r2SCAN gives AlN (constrained to the GaN lattice) an average distance from each atom to its closest neighbor of 1.942 angstrom and an average Al-site bond length (4 nearest neighbors) of 1.948 angstrom.